Computed values

[r2SCAN] Li2Ba2HfS5 [C2/m, No. 12]: bulk modulus = 46 GPa
[r²SCAN+rVV10] CuAl5O8 [F-43m, No. 216]: bulk modulus = 217 GPa
[r2SCAN] Bi12NiTa3O28 [P1, No. 1]: bulk modulus = 104 GPa
[PBEsol] Cu8Ga7SbO16 [C2/m, No. 12]: bulk modulus = 156 GPa
[r2SCAN] ScNiGa [Pnma, No. 62]: bulk modulus = 118 GPa
[r²SCAN+rVV10] CdWN2 [P63/mmc, No. 194]: bulk modulus = 204 GPa
[r2SCAN] KPd2Sn [R-3m, No. 166]: bulk modulus = 39 GPa
[r²SCAN+rVV10] Ca3Ga2S6 [R-3m, No. 166]: bulk modulus = 46 GPa
[r²SCAN+rVV10] Ca2Bi10O17 [P1]: bulk modulus = 41 GPa
[r2SCAN] Y2Rh2Ga [Immm]: bulk modulus = 114 GPa
[r2SCAN] FeSiB [Pnnm, No. 58]: bulk modulus = 152 GPa
[r²SCAN+rVV10] Cd4BeSe5 [I-4, No. 82]: bulk modulus = 58 GPa
[r2SCAN] ZnGeAsP [Cc]: bulk modulus = 77 GPa
[r²SCAN+rVV10] Cu8Ge [Cmcm, No. 63]: bulk modulus = 163 GPa
[r2SCAN] Ru2Be2Ga [P4/mbm]: bulk modulus = 218 GPa
[r2SCAN] SrZrGe2O7 [C2, No. 5]: bulk modulus = 119 GPa